Within DFT-r2SCAN, Sc3TaC3O (No. 160) is found to have a ρ of 6.45 g cm⁻³, an energy above the convex hull of competing phases of 44 meV atom⁻¹, an atomisation energy per atom of 7.14 eV/atom and a total DOS at the Fermi energy of 0.14 per eV per atom.
The (106) surface of silver indium gallium selenide Ag3InGa2Se6 (No. 82) was studied in r2SCAN+rVV10, where its surface formation energy equals 0.51 J/m^2.
the lithium scandium iridium arsenide LiScIrAs (No. 216) was studied in DFT-r2SCAN, where its magnetic moment equals 0.00 μB/atom.
Within DD-r2SCANH, B1 magnesium sulphide is found to have an energy by which the lowest direct gap exceeds the band gap with the DD-r2SCANH functional of 1.14 eV.
CsRbHg2Cd4Te7 (No. 35) was studied in DFT-r2SCAN, where its mean atomic volume equals 37.5 Å^3/atom.
Within DFT-r2SCAN, the (13-1) surface of Ag4AsPS6 (No. 8) is found to have a surface formation energy of 0.26 J/m^2.
the yttrium scandium oxide Y3ScO6 (No. 206) was studied in DFT-r2SCAN, where its magnetic moment equals 0.00 μB/atom.
Within r2SCAN+rVV10, for the best-conducting or the mean polarisation, the tantalum nitride Ta4N5 (No. 87) is found to have an interband onset energy (interband ε₂ = 1, best-conducting or average polarisation) of 0.82 eV and a lowest plasmon energy (best-conducting or mean polarization) of 3.04 eV.
Within DFT-r2SCAN, the (11-1) surface of Y8Pt8O27 (C2) (remark: may be polar) is found to have a surface formation energy of 1.68 J/m^2.
intermetallic Pt2CuAl4 (No. 166) was studied in DFT-PBEsol, where its ρ equals 8.85 g cm⁻³ and its total DOS at the Fermi energy equals 0.31 per eV per atom.
the magnesium vanadium sulfide Mg4VS5 (No. 87) was studied in r2SCAN+rVV10, where its mean atomic volume equals 17.2 Å^3/atom.
the scandium aluminum titanium oxide ScAlTiO5 (No. 62) was studied in DFT-HSE06, where its calculated electronic band gap equals 4.75 eV.
Within Boltzmann equation in r2SCAN+U+rVV10, the sodium titanium chloride NaTi2Cl9 (No. 176) (temperature: 300) is found to have an orientation-averaged phonon thermal conductivity at room temperature calculated with vdW-corrected r²SCAN+U of 0.63 W/(m·K), a lowest directional κL at room temperature (r2SCAN+U, phonon BTE) of 0.54 W/(m·K), a lattice thermal conductivity anisotropy κ_max/κ_min at room temperature (r2SCAN+U, BTE) of 1.54, a mean relative phonon linewidth at room temperature (BTE, r2SCAN+U) of 7.04 % and a κC/(κP + κC) at room temperature (r2SCAN+U phonon BTE) of 42.80 %.
Within r2SCAN+rVV10, thorium oxyselenide (No. 129) is found to have a shear elastic modulus of 67 GPa and a Young's modulus E of 171 GPa.
Within DFT-r2SCAN, K7Pd6Se12I (No. 160) (temperature: 300) is found to have a largest eigenvalue of κ_lat (r2SCAN, phonon BTE, T = 300 K) of 0.59 W/(m·K), a κL (avg., isotopically pure, 300 K, r2SCAN-BTE) of 0.58 W/(m·K), a four-phonon (4ph) share of scattering among the phonons responsible for heat transport at room temperature from the Peierls–Boltzmann equation in r2SCAN of 12.3 %, a r2SCAN BTE mean free path Λ50 at 50% thermal conductivity accumulation at room temperature of 19.8 nm, an aa component of the lattice thermal conductivity tensor at room temperature (BTE with r2SCAN force constants) of 0.59 W/(m·K) and a phonon thermal conductivity along b at room temperature from r²SCAN Boltzmann transport calculations of 0.59 W/(m·K).
Within DFT-HSE06, Cs3Li2ScCl2F6 (P-3m1) is found to have a calculated electronic band gap of 6.57 eV.
Mg5Cu12Al12 (I-43m) was studied in DFT-r2SCAN, where its E_form equals -0.16 eV/atom.
Within r2SCAN+U, monoclinic tungsten dioxide (remark: the magnetic order is undecided) is found to have a largest site-resolved magnetic moment of 0.70 μ_B and a net magnetization of 0.00 T.
NaCd2InS4 (I-42m) was studied in G0W0@r2SCAN, where its one-shot GW lifetime of electrons 15 eV above the bottom of the conduction band equals 0.70 fs.
double perovskite barium magnesium tungstate (No. 225) (temperature: 300) was studied in Boltzmann equation in r2SCAN, where its κl,avg at room temperature (r²SCAN) equals 7.36 W/(m·K), its lattice thermal conductivity along the least conductive direction at room temperature (BTE, r2SCAN) equals 7.36 W/(m·K), its κL anisotropy (max/min) at room temperature from the r²SCAN phonon BTE equals 1.00, its ⟨Γ/ω⟩ (phonon BTE, r2SCAN, 300 K) equals 1.60 % and its Wigner coherence term as a fraction of the total lattice thermal conductivity at room temperature (r2SCAN, Boltzmann transport) equals 4.00 %.
Na2CaTa2Nb2O8 (No. 10) was studied in DFT-r2SCAN, where its magnetic moment equals 0.00 μB/atom.
sulvanite Cu3NbTe4 (P-43m) was studied in DFT-r2SCAN, where its E_form equals -0.36 eV/atom.
Within r2SCAN+rVV10, the (311) surface of B1 magnesium telluride is found to have a surface formation energy of 0.55 J/m^2.
Pr2OCl3 (No. 12) was studied in DFT-HSE06 (remark: 4f levels left out), where its calculated smallest direct band-gap energy Eg,dir equals 1.68 eV.
Within DFT-r2SCAN, the thallium iron telluride TlFe2Te2 (No. 65) (remark: without spin-orbit coupling) is found to have a calculated electronic band gap of 0.16 eV.
The (11-3) surface of intermetallic Zr8Re (No. 12) was studied in DFT-r2SCAN, where its WF equals 4.08 eV.
MgGe2Br6 (Pa-3) was studied in r2SCAN, Reuss's bound at 300 K, where its Reuss bulk modulus KR at room temperature (r2SCAN) equals 10.0 GPa.
Within DFT-r2SCAN, hexagonal perovskite Ba5Nb4O15 is found to have a magnetic moment of 0.00 μB/atom.
Within DFT-r2SCAN, Ba3GaAl5Si2O16 (No. 1) is found to have a magnetic moment of 0.00 μB/atom.
the radium lead titanium oxide Ra2PbTiO6 (No. 194) was studied in DFT-HSE06, where its calculated smallest direct band-gap energy Eg,dir equals 1.87 eV.
Within r2SCAN+DMFT at 600 K with a fixed double counting, Fe7Co2 (P-3m1) is found to have a paramagnetic PF (DMFT, 600 K) of 0.0 μW/(cm K²).
Within DFT-r2SCAN, In3GaS4 (Pm) is found to have an optical dielectric constant calculated with r2SCAN of 8.27.